DFT results

## F-covered monoclinic HfO2(-111), 18.3 F atoms/nm², reaction Hf(acac)4* → Hf vacancy + Hf(acac)4(g) at a top Hf atom (originally bonded to 6 F; already out on the surface, 6.3 Å from its lattice site), with surface reconstruction, 1.31 nm² surface cell
HSE06-D3(BJ)//r²SCAN+rVV10 results
remark: not checked against measurements; a state may be metastable; crowded by its periodic images; the surface has many rebuilt forms, and lower ones may exist; the surface is metastable, as it has a lower form
desorption energy of the etch product: 3.86 eV

## α-AlF3(01-12) at its sixfold site, reaction AlCl* + 2 F* → Al vacancy + AlF2Cl(g) at a top Al atom (originally bonded to 6 F), 1.92 nm² cell
ωB97M-V//r²SCAN+rVV10 results
remark: not checked against measurements
desorption energy of the etch product: 5.42 eV